First-principles data

crystal & symmetry & system & method & result \\
\hline
Sr$_{2}$CuFeSn$_{2}$O$_{6}$ & No. 30 & - & r2SCAN+U & calculated density 5.72 g/cc; decomposition energy ΔE$_{d}$ (compound minus competing phases) 154 meV/atom \\
ZrVO$_{4}$ & No. 13 & u: 9.0, double counting: following, bands: pbesol, kelvin: 600 & PBEsol+DMFT at 600 K with U = 9 eV, paramagnetic & charge gap of the paramagnetic DMFT solution 0.61 eV; maximum single-axis long-lived local moment of the paramagnetic phase from DMFT 0.99 Bohr magnetons; largest equal-time local moment along one axis in DMFT 1.52 Bohr magnetons \\
TiRu$_{3}$Be$_{8}$(10$\bar{1}$1) slab & No. 156 & - & r²SCAN & surface formation energy 2.9 J m-2 \\
SrBiO3 & P21/c & - & HSE & calculated lowest direct bandgap 2.26 eV; calculated density 7.45 g/cc; decomposition energy ΔE$_{d}$ (compound minus competing phases) 11 meV/atom \\
Ca$_{4}$AsCl$_{5}$ & No. 12 & - & r²SCAN & magnetic moment 0.0 μ_B/atom \\
Ti4PdZn & P4/mmm & (110) surface & r²SCAN & surface formation energy 2.1 J m-2 \\
C14H12O3N4 & P21 & - & r2SCAN+D4 & magnetic moment 0.0 μ_B/atom \\
Lu$_{3}$AlO$_{6}$ & No. 148 & - & GGA-PBEsol & enthalpy of formation -3.5 eV per atom \\
Ti5ZnSb2 & I4/mcm & - & r2SCAN+rVV10 & shear modulus 74 GPa; Young's modulus 186 GPa \\
Ti$_{4}$Zn$_{3}$Al & No. 47 & - & r²SCAN & volume 16 Å³ per atom \\
CaAg$_{2}$Te$_{2}$ & No. 164 & - & r2SCAN+rVV10 & calculated density 6.28 g/cc; decomposition energy ΔE$_{d}$ (compound minus competing phases) 23 meV/atom; atomization energy per atom 3.51 eV per atom \\
Hf$_{2}$TaSi$_{2}$ & No. 127 & - & r2SCAN, quasi-harmonic to first order & r2SCAN-calculated average linear thermal expansivity at T = 300 K 6.5 ppm/°C; mean α$_{L}$ (r²SCAN, 300–1000 K) 7.0 ppm/°C; average Grüneisen parameter at 300 K (r2SCAN) 1.53; α$_{V}$ B$_{T}$ (300 K, r²SCAN) 3.34 MPa/K \\